Computed values

a mean-field microkinetic model on RPBE//rev-vdW-DF2 (worse than guessing on published processes) run on thermal ALD of molybdenum by successive exposures of Mo(321) to allyl(cyclopentadienyl)molybdenum dicarbonyl, O3 and H2, doses: 10 Pa for 2 s then 100 Pa for 10 s then 100 Pa for 10 s, with 5 s purges (remark: this model missed its lab check; every site acts as a step edge in the model; the precursor already loosens a ligand as it lands; the model has no sink for the precursor's carbon, so any that stays limits growth; saturation is unsure, as dense layers rebuild the surface; no growth of Mo, with solid Mo4O11 favoured; that may be false, as this functional puts deposition too far uphill; not yet steady) finished: net Mo GPC at 100 °C = 0.00 atoms/nm²